r²SCAN predicts that a Tl-for-Ga substitution (Tl_{Ga}) (4-fold site) in SnGa3Ni4Sr2 [C222] (1/9 substitution) has an energy of substitution of 0.82 eV.

r²SCAN gives a (001)-oriented slab of TiDyGe (around 8 angstroms thick, outermost dysprosium swapped out for scandium) a density of states within about 0.2 eV of the Fermi energy of 0.550 states/eV per atom, a near-EF spin polarization of -15.66 % and a highest spin moment of any atom of 0.634 μB.

PET-OMat-S (machine-learned potential) gives ZnNi2Y3 [P4/mmm] a heat of formation of -0.38 eV atom⁻¹.

LDA gives a neutral B interstitial in ScGe3 [Cmcm] (32-atom cell) a density of states within about 0.4 eV of the Fermi energy of 0.296 states/eV per atom.